TlIn2GaF6 (R-3)
functional: r2SCAN meta-GGA
CBM effective mass: 0.54 mₑ

AgScCr2O8·2H2O (P-1)
functional: r2SCAN meta-GGA
CBM effective mass: 4.40 mₑ